RPBE gives Al in place of Si at the WSi2(110) (tetragonal) / TiN(111) (N-terminated) coincidence interface (one solute per 0.71 nm² of interface, lattice-matched at 4:9 surface cells with a 0.2° twist, mismatch strain of 1.2% and 0.4% taken up by TiN) (remark: not checked against measurements; an idealized interface, with no sites tried inside the TiN) an energy change on moving the solute from a substitutional site in bulk WSi2 to the most stable segregation site of -0.62 eV.

r2SCAN predicts that Al substitution for W at the (114)[1-10] symmetric tilt GB in C11b-type WSi2 (solute on the W site 0.6 Å away from the interface plane, boundary area of 0.82 nm² per solute atom) (remark: not checked against measurements) has a solute segregation energy, referenced to a substitutional site in bulk WSi2 (negative values favour segregation) of -1.78 eV.

r2SCAN predicts that an Cu atom replacing W at the coincident-lattice interface between tetragonal WSi2(110) and the Si-terminated (111) face of 3C-SiC (substituting on the most compressed W site, one solute atom per 0.71 nm², matched at 4:9 surface cells, rotated by 0.2°, SiC strained by -1.7% and -2.5%) (remark: not checked against measurements; an idealized interface, with no sites tried inside the SiC) has a solute segregation energy, referenced to a substitutional site in bulk WSi2 (negative values favour segregation) of -1.23 eV.